First-principles data

[DFT (r2SCAN)] Sr2CuMnO3S (space group P4/nmm, No. 129): density = 5.29 g/cm³, energy relative to competing phases = 34 meV/atom, cohesive energy of the solid = 4.99 eV/atom, D(E_F) = 0.14 per eV per atom
[DFT (r2SCAN)] SmNbB4 (space group P6/mmm, No. 191): density = 7.36 g/cm³, energy relative to competing phases = -19 meV/atom, D(E_F) = 0.14 per eV per atom
[DFT (r2SCAN)] Nd2Pd3Pb5 (space group Cmc21, No. 36): density = 11.12 g/cm³, energy relative to competing phases = 1 meV/atom, D(E_F) = 0.52 per eV per atom
[DFT (r2SCAN)] HfZr5N6 (space group C2/m, No. 12): density = 8.30 g/cm³, energy relative to competing phases = 27 meV/atom, cohesive energy of the solid = 7.23 eV/atom, D(E_F) = 0.31 per eV per atom